DFT results

Crystal & Space group & Method & Result \\
\hline
Pd2Au6Al & C2/m & r²SCAN & resistivity–mean free path product along the worst axis 12.1 ×10⁻¹⁶ Ω m² \\
La2AgAu3 & Imm2 & r²SCAN & resistivity–mean free path product along the worst axis 23.1 ×10⁻¹⁶ Ω m² \\
PdZr2Se6 & C2/m & r²SCAN+rVV10 & resistivity–mean free path product along the worst axis 941 ×10⁻¹⁶ Ω m² \\
Zr6CP2 & C2/m & r²SCAN & resistivity–mean free path product along the worst axis 32.7 ×10⁻¹⁶ Ω m² \\
SrPt2Au3 & P6/mmm & r²SCAN & resistivity–mean free path product along the worst axis 18.2 ×10⁻¹⁶ Ω m² \\
Y3RhPtIn3Ge & P-6 & r²SCAN & resistivity–mean free path product along the worst axis 40.5 ×10⁻¹⁶ Ω m² \\
Ni5Si3 & I4cm & r²SCAN & resistivity–mean free path product along the worst axis 50.7 ×10⁻¹⁶ Ω m² \\
ScV6Ga6 & Immm & r²SCAN & resistivity–mean free path product along the worst axis 31.0 ×10⁻¹⁶ Ω m²; spin polarization P of the electric current 6 % \\
La8Sb4AsTe3 & R-3m & r²SCAN+rVV10 & resistivity–mean free path product along the worst axis 26.5 ×10⁻¹⁶ Ω m² \\
ScCuIn2 & I4/mmm & r²SCAN & resistivity–mean free path product along the worst axis 32.3 ×10⁻¹⁶ Ω m² \\
Ba2Mg17 & R-3m & r²SCAN & resistivity–mean free path product along the worst axis 23.5 ×10⁻¹⁶ Ω m² \\
TiMnPd14 & P4/mmm & r²SCAN & resistivity–mean free path product along the worst axis 13.4 ×10⁻¹⁶ Ω m²; spin polarization P of the electric current 2 % \\
Ca10Ge6F & I-42m & r²SCAN & resistivity–mean free path product along the worst axis 82.5 ×10⁻¹⁶ Ω m²; spin polarization P of the electric current -39 % \\
Mg2Zn5 & Ibam & r²SCAN & resistivity–mean free path product along the worst axis 13.0 ×10⁻¹⁶ Ω m² \\
TiAgAu & P4/nmm & r²SCAN & resistivity–mean free path product along the worst axis 28.2 ×10⁻¹⁶ Ω m² \\
BaRhBiSb & Cmcm & r²SCAN+rVV10 & resistivity–mean free path product along the worst axis 50.6 ×10⁻¹⁶ Ω m² \\
Ag3Ga4 & P-1 & r²SCAN & resistivity–mean free path product along the worst axis 14.7 ×10⁻¹⁶ Ω m² \\
ScHf5Ir6 & Immm & r²SCAN & resistivity–mean free path product along the worst axis 20.5 ×10⁻¹⁶ Ω m² \\
LaPtCuGa2 & P4/nmm & r²SCAN & resistivity–mean free path product along the worst axis 19.8 ×10⁻¹⁶ Ω m² \\
Ca3Pt & Pnma & r²SCAN & resistivity–mean free path product along the worst axis 37.9 ×10⁻¹⁶ Ω m² \\
LiAu2Zn2 & C2/m & r²SCAN & resistivity–mean free path product along the worst axis 11.6 ×10⁻¹⁶ Ω m² \\
YZnAl & Ima2 & r²SCAN & resistivity–mean free path product along the worst axis 22.8 ×10⁻¹⁶ Ω m²; spin polarization P of the electric current 22 % \\
Y5Ga2Bi2 & Cmce & r²SCAN+rVV10 & resistivity–mean free path product along the worst axis 238 ×10⁻¹⁶ Ω m²; spin polarization P of the electric current 83 % \\
Sc4MgAg5 & P4/mmm & r²SCAN & resistivity–mean free path product along the worst axis 13.6 ×10⁻¹⁶ Ω m² \\
La3As2Se & Immm & r²SCAN+rVV10 & resistivity–mean free path product along the worst axis 29.5 ×10⁻¹⁶ Ω m² \\
Ba2Bi & Pnma & r²SCAN+rVV10 & resistivity–mean free path product along the worst axis 687 ×10⁻¹⁶ Ω m²; spin polarization P of the electric current -21 % \\
NbPdP & Pnma & r²SCAN & resistivity–mean free path product along the worst axis 34.6 ×10⁻¹⁶ Ω m² \\
Ca5Ga4 & C2/m & r²SCAN & resistivity–mean free path product along the worst axis 45.6 ×10⁻¹⁶ Ω m² \\
Ni8Si2As & C2/m & r²SCAN & resistivity–mean free path product along the worst axis 16.2 ×10⁻¹⁶ Ω m² \\
BaTiSe3 & Cmc21 & r²SCAN+rVV10 & resistivity–mean free path product along the worst axis 435 ×10⁻¹⁶ Ω m² \\
Y3RuCu & Pmmn & r²SCAN & resistivity–mean free path product along the worst axis 21.6 ×10⁻¹⁶ Ω m² \\
AcZn2AlSi & Imm2 & r²SCAN & resistivity–mean free path product along the worst axis 48.3 ×10⁻¹⁶ Ω m² \\